First-principles data

## alpha-cristobalite SiO₂ (101) surface carrying 4.9 × 10¹⁴ single silanols/cm², band of the Hf-O stretch of O bonded to Hf and Y (one mode per cell) at the reacting site after the step Y-O-H* + HfCl4 → Y-O-HfCl3* + HCl (earlier: YCp3 binds at O-H and loses Cp as CpH, then H2O replaces the grafted group's Cp with OH, releasing CpH (twice)), 1.6 nm² surface cell
rev-vdW-DF2 results
remark: such values missed their lab check in r2SCAN+rVV10; one OH had gained or lost an atom beforehand, which the equation doesn't show; the product may have lower forms
harmonic wavenumber: 810 1/cm